First-principles data

1. Th2GaAs (P4/mmm), (001) surface: r²SCAN adsorption energy of N by the try's functional -1.44 eV